compound, symmetry, case, method, remark, result
monoclinic HfO2, P21/c, "Sn–W complex (SnHf–WHf), charge +1, spin 1/2, about C1 symmetry, nucleus: O with 1 W at 2.01 Å and 2 Hf at 2.17 to 2.24 Å, 2.01 Å from the atom with the most spin", r2SCAN on HSE06 geometries, in a test radical the isotropic part was over 25% off the all-electron value, isotropic ¹⁷O hyperfine coupling a -3.59 MHz; axial ¹⁷O hyperfine coupling b (A∥ = a + 2b) -6.32 MHz
corundum (Al2O3), -, "Pd-on-Al substitution (PdAl), charge -1, spin 1, about C3 symmetry, nucleus: O with 4 Al at 1.82 to 2.01 Å, 4.22 Å from the atom with the most spin, mean of 3 alike", HSE06, -, isotropic ¹⁷O hyperfine coupling a -2.03 MHz; axial ¹⁷O hyperfine coupling b (A∥ = a + 2b) -0.47 MHz; net spin on the atom (in its Voronoi cell) 0.005 electrons; net p spin on the atom (in its PAW sphere) 0.003 electrons
HfZrO4, Pc, "C–Ti complex (CO–TiHf), polar orthorhombic phase, Hf and Zr in alternate (001) planes, charge -1, spin 1/2, on the O site with 2 Hf and 1 Zr at a mean 2.11 Å, about C1 symmetry, nucleus: O with 2 Hf at 2.04 to 2.15 Å and 1 Zr at 2.15 Å, 2.72 Å from the atom with the most spin", HSE06, this charge is never the stable one, isotropic ¹⁷O hyperfine coupling a -17.9 MHz; axial ¹⁷O hyperfine coupling b (A∥ = a + 2b) -6.34 MHz; quadrupole coupling eQVzz/h of ¹⁷O 1.65 MHz; field-gradient asymmetry η 0.46; net spin on the atom (in its Voronoi cell) 0.041 electrons; net s spin on the atom (in its PAW sphere) 0.002 electrons
monoclinic ZrO2, P21/c, "Ge–O complex (Ge_Zr–O_i), charge +1, spin 1/2, about C1 symmetry, nucleus: O with 4 Zr at 2.14 to 2.28 Å, 2.79 Å from the atom with the most spin", PBEsol on HSE06 geometries, -, isotropic ¹⁷O hyperfine coupling a -4.18 MHz; axial ¹⁷O hyperfine coupling b (A∥ = a + 2b) -3.91 MHz; quadrupole coupling eQVzz/h of ¹⁷O -0.81 MHz; net spin on the atom (in its Voronoi cell) 0.023 electrons